DFT results

Mn3Ga in Pm-3m
functional: r²SCAN
density: 6.83 g/cm³
cohesive energy: 3.26 eV/atom
states at Fermi level: 0.73 per eV per atom
measured: Mn3Ga (tetragonal, I4/mmm): density 7184 kg/m³ (300 K, from X-ray cell)

FeLiS₂ in No. 8
functional: r²SCAN
volume: 19.8 Å³ per atom

CuYAsP in No. 129
functional: r²SCAN
magnetic moment: 0.00 μB per atom

rhombohedral TmOF
functional: r²SCAN
volume: 12.4 Å³ per atom